GaGeSb (P-3m1) by DFT-PBEsol → computed band gap Eg 0.00 eV
As5 B4 Ga1 (Cm, monoclinic) by DFT-HSE06 → computed band gap Eg 1.29 eV
I6 In1 K3 Tl2 (Cm, monoclinic) by DFT-HSE06 → computed band gap Eg 3.26 eV
Ga4 H4 S3 Te1 (P1, triclinic) by HSE06+D3(BJ) → computed band gap Eg 2.22 eV